DFT results

According to r2SCAN-D4//ωB97X-D3(BJ), the gas-phase reaction HfCp2Cl2 + HOSiH2OSiH2OH → Hf(OSiH2OSiH2OH)Cp2Cl + HCl (second reactant: a molecular model of a pair of neighbouring silanols; surface modeled: silica) (remark: not checked against measurements) has an enthalpy of reaction at 298 K of -13.4 kJ/mol. At the PBE0-D3(BJ)//ωB97X-D3(BJ) level, the gas-phase addition WOCl4 + SiH2Cl2 → W(SiH2ClO)Cl5 (remark: not checked against measurements) shows an enthalpy of reaction at 298 K of -3.4 kJ/mol. At the PBE0-D3(BJ)//ωB97X-D3(BJ) level, the gas-phase oxidative addition Ir(hfac)(CO) + SiH4 → IrH(SiH3)(hfac)(CO) (hfac: hexafluoroacetylacetonate) (remark: the same calculation in ωB97M-V missed its lab check on transition metals' reaction enthalpies) shows an enthalpy of reaction at 298 K of -256.4 kJ/mol. At the r2SCAN-D4//PBE0-D3(BJ) level, the gas-phase reaction TiH4 + H2O → TiH3(OH) + H2 (remark: not checked against measurements) shows a reaction enthalpy at 298 K of -208.5 kJ/mol. According to ωB97M(2)//PBE0-D3(BJ), the gas-phase reaction InMe2(OiPr) → InMe2(OH) + propene (remark: not checked against measurements) has a reaction enthalpy at 298 K of 60.6 kJ/mol. According to ωB97M-V//PBE0-D3(BJ), the gas-phase reaction TaCl4(OtBu) → TaCl4(OH) + Me2C=CH2 (remark: not checked against measurements) has a reaction enthalpy at 298 K of 96.0 kJ/mol, a Gibbs free energy of reaction at 298 K and 1 bar of 42 kJ/mol, a Gibbs free energy of reaction at 500 K and 1 bar of 3 kJ/mol and a Gibbs free energy of reaction at 700 K and 1 bar of -36 kJ/mol. At the ωB97M-V//PBE0-D3(BJ) level, the gas-phase reaction Co(MeCp)2 + HF → Co(MeCp)F + MeCpH (remark: not checked against measurements; unsure, as CCSD(T) disagrees; a ground state's spin is unsure) shows a reaction enthalpy at 298 K of 53.5 kJ/mol, a Gibbs free energy of reaction at 298 K and 1 bar of 32 kJ/mol, a Gibbs free energy of reaction at 500 K and 1 bar of 19 kJ/mol and a Gibbs free energy of reaction at 700 K and 1 bar of 7 kJ/mol. According to ωB97M(2)//PBE0-D3(BJ), the gas-phase reaction SnH3(vinyl) → SnH2 + C2H4 (remark: not checked against measurements) has a reaction enthalpy at 298 K of 61.9 kJ/mol. At the PBE0-D3(BJ) level, the gas-phase reaction WOF4 → WOF3 + F shows a reaction enthalpy at 298 K of 526.1 kJ/mol and a reaction entropy at 298 K and 1 bar of 166 J/(mol K). At the CCSD(T)//PBE0-D3(BJ) level, the gas-phase reaction CHCCHCO → CHCCH + CO (remark: not checked against measurements) shows a reaction enthalpy at 298 K of 220.5 kJ/mol. According to PBE0-D3(BJ), the gas-phase reaction SeH(SiH3) → Se + SiH4 (remark: not checked against measurements) has a reaction enthalpy at 298 K of 258.5 kJ/mol and a reaction entropy at 298 K and 1 bar of 95 J/(mol K). At the ωB97M(2)//PBE0-D3(BJ) level, the gas-phase reaction CrO2(OiPr)2 → CrO2(OH)(OiPr) + propene (remark: not checked against measurements) shows a reaction enthalpy at 298 K of 86.1 kJ/mol. According to ωB97M(2)//PBE0-D3(BJ), the gas-phase reaction Al(Me-amd)(C2H5)2 → Al(Me-amd)(C2H5)(CH2) + CH3 (Me-amd: N,N'-dimethylacetamidinate) (remark: not checked against measurements) has a reaction enthalpy at 298 K of 354.3 kJ/mol. At the PW6B95-D3(BJ)//ωB97X-D3(BJ) level, the gas-phase reaction Hf(CH3O)3Cp + SiH(NH2)3 → HfH(CH3O)3 + Si(NH2)3(cyclo[CHCHCHCHCH]) (second reactant: a molecular model of a hydride on nitride; surface modeled: silicon nitride) (remark: not checked against measurements) shows an enthalpy of reaction at 298 K of 150.9 kJ/mol. According to rev-vdW-DF2//PBE0-D3(BJ), the gas-phase reaction AlH(CH3)I → AlHI + CH3 (remark: not checked against measurements) has a reaction enthalpy at 298 K of 321.1 kJ/mol. At the ωB97M-V//PBE0-D3(BJ) level, the gas-phase reaction Sc(Me-amd)Cp2 → ScCp2 + Me-amd (Me-amd: N,N'-dimethylacetamidinate) (remark: not checked against measurements; unsure, as CCSD(T) disagrees) shows a reaction enthalpy at 298 K of 433.4 kJ/mol.